First-principles data

Task: estimate the r²SCAN result for a neutral Ca vacancy (site 2 of 2) in Ca2IrB (R3m) (28-atom cell).
Answer: electronic DOS in a window of about ±0.4 eV centered on the Fermi energy 0.548 states/eV per atom